DFT results

LaNaO6Sn2 (space group R3) by r2SCAN (remark: doubtful) -> calculated energy band gap 2.90 eV